Calculated properties

compound  symmetry  method  average Nb-site bond length (7 nearest neighbors) [angstrom]
ZrNb3Si4  Pm  PBE  2.682
Nb3VB4  Pm  PBE  2.416